Simulation summary

1. Pt2Rh, (0001)-oriented slab, approx. thickness: 14 Å, orientation: {111} (parent cubic basis), substitution: Ir for outermost Pt: PBE mean distance to the nearest neighbour 2.690 Å, height between the outermost atoms 11.08 Å, distance from a replaced site to the nearest atom of the rest of the film 2.653 Å
2. MnP-type chromium monophosphide, (100) slab, 7.9 Å slab: PBEsol (remark: doubtful) mean distance to the nearest neighbour 2.284 Å, distance between the film's outermost nuclei 7.002 Å, shortest distance between two atoms 2.244 Å
3. BiNbO6Sn2 in R3, rhombohedral, atomically thin sheet, 1 ML: r2SCAN+rVV10 mean distance to the nearest neighbour 2.065 Å, height between the outermost atoms 4.420 Å, lattice constant a 5.539 Å
4. As2GaIn in P3m1, trigonal, (11-20) slab, 4.1 Å slab: PBEsol mean distance to the nearest neighbour 2.449 Å, distance between the film's outermost nuclei 2.784 Å, shortest distance between two atoms 2.401 Å
5. rhombohedral bismuth iodide, atomically thin sheet, 3 monolayers: PBE+D3(BJ) mean distance to the nearest neighbour 3.092 Å, height between the outermost atoms 17.44 Å, mean spacing of the layers 6.900 Å
6. Ni2Pd in P-3m1, trigonal, (10-10) slab, 9.1 Å slab: PBE mean distance to the nearest neighbour 2.458 Å, distance between the film's outermost nuclei 7.610 Å, shortest distance between two atoms 2.385 Å
7. HfZr2S6 in C2/m, sheet, 2 layers: PBE+D3(BJ) mean distance to the nearest neighbour 2.549 Å, height between the outermost atoms 8.681 Å, mean spacing of the layers 5.759 Å
8. Al2InGaO6 in P-3m1, (10-10) surface, 8.2 Å film: LDA mean distance to the nearest neighbour 1.869 Å, distance between the film's outermost nuclei 7.662 Å, shortest distance between two atoms 1.718 Å